Calculated properties

Crystal  Symmetry  System  Method  Remark  A_iso(³¹P) [MHz]  ³¹P anisotropic hyperfine coupling constant b (A∥ = a + 2b) [MHz]
alpha-quartz O₂Si  -  Ga_Si–P_Si, charge +1, spin 1/2, about C1 symmetry, nucleus: P with 4 O at 1.50 to 1.54 Å, part of the defect, 4.32 Å from the atom with the most spin  r2SCAN on HSE06 geometries  HSE06, which gave the structure, may spread the hole too far; the isotropic part lacks core polarization  -1.96  0.21
ZB InP  -  Na_In center, charge -1, spin 1/2, about C3v symmetry, nucleus: P with 3 In at 2.50 to 2.51 Å and 1 Na at 2.66 Å, 4.55 Å from the atom with the most spin, mean of 3 alike  hybrid DFT (HSE06)  the isotropic part lacks core polarization  12.5  6.30
zircon (O₄SiZr)  -  F_O–P_Si, charge -1, spin 1/2, about C1 symmetry, nucleus: P with 3 O at 1.62 to 1.65 Å, part of the defect, 3.06 Å from the atom with the most spin  PBEsol on HSE06 geometries  this charge is never the stable one; the isotropic part lacks core polarization; in a test radical the isotropic part was over 25% off the all-electron value  240  10.4
zincblende GaP  F4̄3m, No. 216  Vac_Ga–Hᵢ, charge -1, spin 1/2, about Cs symmetry, nucleus: P with 4 Ga at 2.36 to 2.38 Å, 3.8 Å from the atom with the most spin  PBEsol on HSE06 geometries  the isotropic part lacks core polarization; in a test radical the isotropic part was over 25% off the all-electron value  28.5  15.4
sinoite (N₂OSi₂)  -  P_Si–P_Si, charge +1, spin 1/2, about C1 symmetry, nucleus: P with 1 O at 1.50 Å and 3 N at 1.66 Å, part of the defect, 3.44 Å from the atom with the most spin  PBEsol on HSE06 geometries  this charge is never the stable one; the isotropic part lacks core polarization; in a test radical the isotropic part was over 25% off the all-electron value  60.5  10.1
wurtzite GaN  P6₃mc, No. 186  P_N–Nᵢ, charge 0, spin 1/2, about Cs symmetry, nucleus: P with 1 N at 1.61 Å and 4 Ga at 2.17 to 2.67 Å, part of the defect and with the most spin  r2SCAN on HSE06 geometries  the isotropic part lacks core polarization  236  218
HfSiO4  I41/amd  P on Si's site next to P on Si's site, charge -1, spin 1/2, about C1 symmetry, nucleus: P with 4 O at 1.68 to 1.74 Å and 1 P at 2.23 Å, part of the defect and with the most spin  DD-PBE0 on HSE06 geometries  this charge is never the stable one; the isotropic part lacks core polarization  2833  128